Simulation summary

At the mBJ level, Na2CO3 (P63/mmc) (remark: doubtful) shows a hole effective mass (harmonic mean over directions) of 2.801 m0.

At the DFT (PBE) level, Al3PAs2 (C222) shows a hole effective mass (harmonic mean over directions) of 0.265 m0 and an energy relative to the I-4m2 ordering of -0.586 meV per atom.

According to AM05, TiHfMgO5 (Amm2) has a hole effective mass (harmonic mean over directions) of 3.089 m0.

According to DFT (r2SCAN), PdP2 (C2/c) (+1.5% isotropic strain within the (001) plane) has a hole effective mass (harmonic mean over directions) of 0.773 m0, a strain-induced change in total energy of 5.040 meV per atom and a mean in-plane stress σ_∥ (positive = tensile) of 3.190 GPa.

According to DFT (PBE), Ge3SiO8 (C2) (+1% uniaxial strain along [100]) (remark: doubtful) has a hole effective mass (harmonic mean over directions) of 2.916 m0.

According to DFT (PBEsol), BaSrTi2O6 (P4/mmm) (remark: doubtful) has a hole effective mass (harmonic mean over directions) of 1.106 m0.

At the GLLB-SC level, beta-TaNO (P21/c) (-3.6% uniaxial strain along [001]) (remark: doubtful) shows a hole effective mass (harmonic mean over directions) of 1.228 m0.

At the DFT (r2SCAN) level, AlGa2ScO6 (R3) (remark: doubtful) shows a hole effective mass (harmonic mean over directions) of 1.855 m0.

At the DFT (PBE) level, Ta2O5 (Cm) (+1.6% strain along [001], no Poisson relaxation) shows a hole effective mass (harmonic mean over directions) of 2.277 m0, a strain-induced change in total energy of 2.970 meV per atom and a longitudinal stress in uniaxial tension (+) or compression (−) of 4.894 GPa.

According to DFT (r2SCAN), ZrGeSi2O8 (P3) (at 2 GPa) (remark: doubtful) has a hole effective mass (harmonic mean over directions) of 2.728 m0.

At the rev-vdW-DF2 level, Sn2ZrS6 (P-3m1) shows a hole effective mass (harmonic mean over directions) of 0.846 m0.

According to DFT (PBE), Ti2ZrHfO8 (Cm) (remark: doubtful) has a hole effective mass (harmonic mean over directions) of 4.773 m0.

At the revTPSS level, SnMg4SiO8 (P3m1) (+1.5% strain along [0001], no Poisson relaxation) shows a hole effective mass (harmonic mean over directions) of 3.331 m0, a strain-induced change in total energy of 2.011 meV per atom and a longitudinal stress in uniaxial tension (+) or compression (−) of 4.380 GPa.

At the DFT (LDA) level, Sn2ZrHfS8 (P3m1) (-0.8% isotropic strain within the (0001) plane) shows a hole effective mass (harmonic mean over directions) of 0.737 m0, a strain-induced change in total energy of 1.648 meV per atom and a mean in-plane stress σ_∥ (positive = tensile) of -1.373 GPa.

Experiment gives CrYO3 (Pnma) an ordered moment of 2.96 μB (for Cr, 4.2 K). According to DFT (PBE), CrYO3 (Pnma) (remark: not the ground state) has a hole effective mass (harmonic mean over directions) of 2.391 m0 and a largest local spin magnetic moment μ_spin of 2.759 μB.

According to DFT (PBE), a 2D form of Ga2In2SSe3 (in-plane ε_xx = ε_yy = +1.5%) (remark: doubtful) has a hole effective mass (harmonic mean over directions) of 2.542 m0.